DFT results

rutile VO2 was studied in PBEsol, where its density of states within about 0.4 eV of the Fermi level equals 0.546 states/eV per atom, its spin polarisation near the Fermi level equals 68.40 % and its largest spin moment on one atom equals 0.861 μB. ordered Zn0.75Cd0.25S0.25Te0.75 in R3m was studied in SCAN (remark: doubtful: it includes the strain energy of another functional's geometry), where its energy of mixing from Cd4STe3 and Zn4STe3 in the P-43m structure equals 12.27 meV/atom. Rh5Sn in C2/m was studied in PET-OMat-S (machine-learned potential), where its shear modulus (Hill average) equals 92.07 GPa, its Young's modulus (Hill average) equals 241.5 GPa, its Poisson's ratio (Hill average) equals 0.311, its longitudinal speed of sound in a polycrystal equals 5.367 km/s, its transverse speed of sound in a polycrystal equals 2.809 km/s and its elastic Debye temperature equals 379.2 K. Within HSE06, the (11-20) surface of Rb2K2BeAs2 in R-3m (14.2 Å film) is found to have a computed band gap of 0.9 eV. The neutral hafnium vacancy (site 2 of 2) in ordered Hf0.6Ti0.4C in Immm (30-atom supercell, referenced to the pure elements) was studied in PBEsol, where its defect formation energy equals 9.7 eV. Co3Cu3S8 in R-3m was studied in PBEsol, where its density of states within about 0.4 eV of the Fermi level equals 0.577 states/eV per atom. Within PBEsol, a neutral silicon antisite on the copper site (12-fold site) in ScCu6Si2 in P4/mmm (36-atom supercell, referenced to the pure elements) is found to have a defect formation energy of -0.7 eV. The (100) surface of PuOs2Si2 in I4/mmm (d_slab = 4.1 Å) was studied in MACE-MPA-0 (machine-learned potential), where its surface energy equals 2.1 J/m2. A film with its surfaces parallel to the (11-20) planes of La2PtPd (roughly 8 Å in thickness, a {110} face of the cubic parent, outermost lanthanum substituted with gadolinium) was studied in HSE06, where its largest spin moment on one atom equals 7.146 μB. L12 ZrAl3 was studied in LDA, where its density of states within about 0.4 eV of the Fermi level equals 0.452 states/eV per atom. Within PBEsol, a film with its surfaces parallel to the (100) planes of LaBi3 (thickness ≈ 9 Å, indexed as {110} in the underlying tetragonal cell, Pb substituted for the outermost Bi) is found to have a work function of 3.5 eV. Within PBEsol, the neutral yttrium vacancy (site 2 of 2) in Y2SiMoO8 in C2 (supercell size: 24 atoms) (remark: doubtful: it relaxed to a cell whose proportions differ from the given one's by over 8%) is found to have a net spin moment of the cell of 3 μB and a largest spin moment on one atom of 0.456 μB.